K2AgIrBr6 (P-3m1) / r2SCAN+rVV10 with independent particles and HSE06's gap, at 589 nm / Δn at 589 nm (for hν < direct Eg): 0.020 / sub-direct-gap refractive index n(589 nm): 1.99
InSbBr6 (C2) / r2SCAN+rVV10 with independent particles and HSE06's gap, at 589 nm / Δn at 589 nm (for hν < direct Eg): 0.057 / sub-direct-gap refractive index n(589 nm): 2.34
α-MoMnO4 / r2SCAN+U with independent particles and r2SCAN+U's gap, at 589 nm / Δn at 589 nm (for hν < direct Eg): 0.091 / sub-direct-gap refractive index n(589 nm): 2.29
Ga3InN4 (Pmn21) / r2SCAN with independent particles and G0W0's gap, at 589 nm / Δn at 589 nm (for hν < direct Eg): 0.029 / sub-direct-gap refractive index n(589 nm): 2.41
LiInO2 (I41/amd) / r2SCAN with independent particles and HSE06's gap, at 589 nm / Δn at 589 nm (for hν < direct Eg): 0.016 / sub-direct-gap refractive index n(589 nm): 1.95
Be2CdHgS4 (I-42m) / r2SCAN+rVV10 with independent particles and HSE06's gap, at 589 nm / Δn at 589 nm (for hν < direct Eg): 0.121 / sub-direct-gap refractive index n(589 nm): 2.55
V4ZnCu3O14 (P1) / r2SCAN+U with independent particles and r2SCAN+U's gap, at 589 nm / Δn at 589 nm (for hν < direct Eg): 0.334 / sub-direct-gap refractive index n(589 nm): 2.48
Cu2BaO2 (I41/amd) / r2SCAN+rVV10 with independent particles and HSE06's gap, at 589 nm / Δn at 589 nm (for hν < direct Eg): 0.050 / sub-direct-gap refractive index n(589 nm): 2.39
ZnGeO3 ilmenite / r2SCAN with independent particles and HSE06's gap, at 589 nm / Δn at 589 nm (for hν < direct Eg): 0.020 / sub-direct-gap refractive index n(589 nm): 1.94
double perovskite In2MnNiO6 / r2SCAN+rVV10 with independent particles and HSE06's gap, at 589 nm / Δn at 589 nm (for hν < direct Eg): 0.045 / sub-direct-gap refractive index n(589 nm): 2.54
3R-MoS2 / r2SCAN with independent particles and HSE06's gap, at 589 nm / Δn at 589 nm (for hν < direct Eg): 2.007 / sub-direct-gap refractive index n(589 nm): 4.58
double perovskite WMnCa2O6 / r2SCAN+U with independent particles and r2SCAN+U's gap, at 589 nm / Δn at 589 nm (for hν < direct Eg): 0.055 / sub-direct-gap refractive index n(589 nm): 2.45
ZnBeTe2 (I-42d) / r2SCAN with independent particles and HSE06's gap, at 589 nm / Δn at 589 nm (for hν < direct Eg): 0.042 / sub-direct-gap refractive index n(589 nm): 2.88
V4Al2O9 (P-3c1) / r2SCAN with independent particles and HSE06's gap, at 589 nm / Δn at 589 nm (for hν < direct Eg): 2.094 / sub-direct-gap refractive index n(589 nm): 3.48
MoAl2O6 (P42/mnm) / r2SCAN with independent particles and G0W0's gap, at 589 nm / Δn at 589 nm (for hν < direct Eg): 0.145 / sub-direct-gap refractive index n(589 nm): 2.39
Ta2MnBa3O9 (P-3m1) / r2SCAN with independent particles and HSE06's gap, at 589 nm / Δn at 589 nm (for hν < direct Eg): 0.014 / sub-direct-gap refractive index n(589 nm): 2.07